Compound  Space group  System  Theory  Remark  Result
cubic diindium trioxide  -  Zr(In)-O(i), charge 0, spin 1/2, on the In site with 6 O at a mean 2.19 Å, about C1 symmetry, nucleus: In with 6 O at 2.12 to 2.27 Å, 2.59 Å from the atom with the most spin  DD-PBE0 on HSE06 geometries  this charge is never the stable one  atomic spin population (Voronoi partitioning) 0.002 electrons
zinc-blende GaAs  F-43m  Ga on As's site next to N on As's site, charge +1, spin 1/2, about C1 symmetry, nucleus: Ga with 1 N at 2.03 Å, 1 Ga at 2.46 Å and 2 As at 2.54 to 2.58 Å, 2.46 Å from the atom with the most spin  r²SCAN on HSE06 geometries  -  atomic spin population (Voronoi partitioning) 0.039 electrons
4H-SiC  P63mc  Al on Si's site next to B on Si's site, 4H polytype, charge -1, spin 1/2, on the hexagonal site of Si and the quasi-cubic site of Si, about Cs symmetry, nucleus: Si with 4 C at 1.86 to 1.89 Å, 1.86 Å from the atom with the most spin  PBEsol on HSE06 geometries  -  atomic spin population (Voronoi partitioning) 0.010 electrons
zinc-blende SiGe  F-43m  Hg on Si's site, an ordered alloy, charge +1, spin 3/2, about Td symmetry, nucleus: Si with 4 Ge at 2.40 Å, 6.8 Å from the atom with the most spin, mean of 12 alike, the lower in isotropic coupling's size of 2 such  PBEsol on HSE06 geometries  the ground state is unsure; probably depends on the cell's size; sensitive to the k-mesh  atomic spin population (Voronoi partitioning) 0.005 electrons
zincblende indium monophosphide  F-43m  C(P)-P(In), charge 0, spin 1/2, about Cs symmetry, nucleus: P with 1 C at 1.79 Å and 2 P at 2.37 to 2.38 Å, part of the defect, 2.6 Å from the atom with the most spin  DD-PBE0 on HSE06 geometries  -  atomic spin population (Voronoi partitioning) 0.156 electrons
monoclinic hafnium(IV) oxide  P21/c  Ca(Hf)-S(O), charge +1, spin 1/2, on the O site with 3 Hf at a mean 2.08 Å, about C1 symmetry, nucleus: S with 1 O at 1.64 Å, 2 Hf at 2.50 to 2.60 Å and 1 Ca at 2.68 Å, part of the defect and with the most spin  r²SCAN on HSE06 geometries  this charge is never the stable one  atomic spin population (Voronoi partitioning) 0.461 electrons
alpha-gallium mononitride  -  Zn(Ga)-F(i), charge -1, spin 1/2, about Cs symmetry, nucleus: F with 1 Zn at 1.96 Å, 1 N at 2.19 Å and 2 Ga at 2.20 Å, part of the defect, 2.19 Å from the atom with the most spin  HSE06  -  atomic spin population (Voronoi partitioning) 0.069 electrons; s-orbital spin population in the atom's PAW sphere 0.003 electrons; p contribution to the site's PAW-sphere spin magnetisation 0.063 electrons
rutile titanium(IV) oxide  -  Mg(Ti)-V(O), charge -1, spin 1/2, about C1 symmetry, nucleus: Ti with 6 O at 1.91 to 2.03 Å, 3.53 Å from the atom with the most spin, mean of 2 alike  PBEsol on HSE06 geometries  -  atomic spin population (Voronoi partitioning) 0.030 electrons
monoclinic zirconium(IV) oxide  P21/c  Nb(Zr)-F(i), charge -2, spin 1, about C1 symmetry, nucleus: Zr with 7 O at 2.08 to 2.25 Å, 3.51 Å from the atom with the most spin  PBEsol on HSE06 geometries  -  atomic spin population (Voronoi partitioning) 0.014 electrons
diamond-cubic Ge  Fd-3m  Bi on Ge's site next to S on Ge's site, at the measured lattice, charge 0, spin 1/2, about Cs symmetry, nucleus: Ge with 3 Ge at 2.43 to 2.45 Å and 1 Bi at 2.72 Å, 6.18 Å from the atom with the most spin  DD-PBE0 on HSE06 geometries  this charge is never the stable one; sensitive to the k-mesh  atomic spin population (Voronoi partitioning) 0.022 electrons
rutile SnO2  P42/mnm  Sb on Sn's site next to Zn on Sn's site, charge +1, spin 1, about C1 symmetry, nucleus: Sn with 6 O at 2.00 to 2.16 Å, 2.16 Å from the atom with the most spin, mean of 2 alike  DD-PBE0 on HSE06 geometries  -  atomic spin population (Voronoi partitioning) -0.006 electrons
β-trisilicon tetranitride  -  Nb(Si) defect, charge -1, spin 1, about Cs symmetry, nucleus: Si with 4 N at 1.69 to 1.75 Å, 3.34 Å from the atom with the most spin, mean of 2 alike  DD-PBE0 on HSE06 geometries  -  atomic spin population (Voronoi partitioning) 0.010 electrons